r²SCAN+rVV10 run on Co4 cluster adsorbed on clean RuO2(110), putative global minimum, unreacted with the surface (remark: this method missed its lab check; the slab's magnetism may be an artefact) finished: energy gain per atom on clustering of isolated adatoms (positive if clustering is favourable) = 0.39 eV
HSE06+D3(BJ)//r²SCAN+rVV10 run on In_6 on ML 1T-SnS2, putative global minimum, unreacted with the surface (remark: the same calculation in r2SCAN+rVV10 missed its lab check; a larger cell may hold a lower, longer shape; rests on an intact structure that is metastable against reacting with the surface) finished: energy gain per atom on clustering of isolated adatoms (positive if clustering is favourable) = 0.00 eV, per-atom atomisation energy of the adsorbed cluster into gas-phase atoms, leaving the clean slab = 2.34 eV, E_4 + E_2 − E_N (adsorbed clusters, N the total number of atoms) = 0.61 eV
GGA-PBEsol run on 5-atom silver cluster on the bare (110) surface of rutile TiO2, putative global minimum, unreacted with the surface (remark: the same calculation in r2SCAN+rVV10 missed its lab check; depends on the slab's thickness) finished: energy gain per atom on clustering of isolated adatoms (positive if clustering is favourable) = 1.07 eV, adatom detachment energy (one atom, final state an isolated adatom) = 1.75 eV, E_form per atom (vs. bulk metal) = 1.08 eV, per-atom atomisation energy of the adsorbed cluster into gas-phase atoms, leaving the clean slab = 2.00 eV, E_3 + E_2 − E_N (adsorbed clusters, N the total number of atoms) = 0.98 eV
r²SCAN+rVV10 run on Mg_3 on ML 1T-PtSe2, putative global minimum, unreacted with the surface (remark: this method missed its lab check; rests on an intact structure that is metastable against reacting with the surface) finished: energy gain per atom on clustering of isolated adatoms (positive if clustering is favourable) = 0.10 eV, adatom detachment energy (one atom, final state an isolated adatom) = 0.30 eV, E_form per atom (vs. bulk metal) = 0.73 eV, per-atom atomisation energy of the adsorbed cluster into gas-phase atoms, leaving the clean slab = 1.09 eV
r²SCAN+rVV10 run on Ti_5 on clean monoclinic HfO2(-111), putative global minimum, unreacted with the surface (remark: this method missed its lab check; rests on an intact structure that is metastable against reacting with the surface; the flat form isn't level) finished: energy gain per atom on clustering of isolated adatoms (positive if clustering is favourable) = 0.87 eV, adatom detachment energy (one atom, final state an isolated adatom) = 1.04 eV, E_3 + E_2 − E_N (adsorbed clusters, N the total number of atoms) = 1.33 eV
rev-vdW-DF2 run on Pt_4 cluster on 1L-MoTe2, putative global minimum, unreacted with the surface (remark: the same calculation in r2SCAN+rVV10 missed its lab check) finished: energy gain per atom on clustering of isolated adatoms (positive if clustering is favourable) = 0.55 eV, adatom detachment energy (one atom, final state an isolated adatom) = 1.34 eV, E_form per atom (vs. bulk metal) = 1.84 eV, E_2 + E_2 − E_N (adsorbed clusters, N the total number of atoms) = 2.26 eV
r²SCAN+rVV10 run on manganese cluster containing 5 atoms, supported on aluminum(111), putative global minimum, unreacted with the surface (remark: this method missed its lab check; rests on an intact structure that is metastable against reacting with the surface) finished: energy gain per atom on clustering of isolated adatoms (positive if clustering is favourable) = 0.54 eV, adatom detachment energy (one atom, final state an isolated adatom) = 0.74 eV, per-atom atomisation energy of the adsorbed cluster into gas-phase atoms, leaving the clean slab = 2.68 eV, E_3 + E_2 − E_N (adsorbed clusters, N the total number of atoms) = 0.97 eV
rev-vdW-DF2 run on adsorbed Al5 cluster on an α-cristobalite SiO2(101) slab with areal densities of 2.4 nm⁻² for OSi(CH3)3 and 2.4 nm⁻² for OH, putative global minimum, unreacted with the surface (remark: the same calculation in r2SCAN+rVV10 missed its lab check; may include a change of the surface itself; an atom lies within the surface; includes the cost of raising sunken adatoms to the surface; rests on an intact structure that is metastable against reacting with the surface) finished: energy gain per atom on clustering of isolated adatoms (positive if clustering is favourable) = 1.06 eV, adatom detachment energy (one atom, final state an isolated adatom) = 1.62 eV
RPBE run on Nb6 cluster adsorbed on clean RuAl(110), putative global minimum, unreacted with the surface (remark: the same calculation in r2SCAN+rVV10 missed its lab check) finished: energy gain per atom on clustering of isolated adatoms (positive if clustering is favourable) = 0.06 eV, adatom detachment energy (one atom, final state an isolated adatom) = 0.13 eV, E_form per atom (vs. bulk metal) = 0.45 eV, per-atom atomisation energy of the adsorbed cluster into gas-phase atoms, leaving the clean slab = 5.93 eV, E_4 + E_2 − E_N (adsorbed clusters, N the total number of atoms) = 0.85 eV, E_3 + E_3 − E_N (adsorbed clusters, N the total number of atoms) = 0.64 eV
RPBE run on In4 cluster adsorbed on clean NiAl(110), putative global minimum, unreacted with the surface (remark: the same calculation in r2SCAN+rVV10 missed its lab check) finished: energy gain per atom on clustering of isolated adatoms (positive if clustering is favourable) = 0.04 eV, adatom detachment energy (one atom, final state an isolated adatom) = 0.09 eV, per-atom atomisation energy of the adsorbed cluster into gas-phase atoms, leaving the clean slab = 2.23 eV, E_2 + E_2 − E_N (adsorbed clusters, N the total number of atoms) = 0.13 eV
r²SCAN+rVV10 run on 3-atom tin cluster supported on bare β-Si3N4(0001), putative global minimum, unreacted with the surface (remark: this method missed its lab check; the surface is metastable, as it has a lower form) finished: energy gain per atom on clustering of isolated adatoms (positive if clustering is favourable) = 0.41 eV, adatom detachment energy (one atom, final state an isolated adatom) = 0.72 eV, per-atom atomisation energy of the adsorbed cluster into gas-phase atoms, leaving the clean slab = 4.41 eV
r²SCAN+rVV10 run on 2-atom Zn cluster on Ru(0001) covered by a full monolayer of H in fcc hollow sites, putative global minimum, unreacted with the surface (remark: this method missed its lab check) finished: energy gain per atom on clustering of isolated adatoms (positive if clustering is favourable) = 0.35 eV, adatom detachment energy (one atom, final state an isolated adatom) = 0.69 eV, E_form per atom (vs. bulk metal) = 0.64 eV, per-atom atomisation energy of the adsorbed cluster into gas-phase atoms, leaving the clean slab = 1.05 eV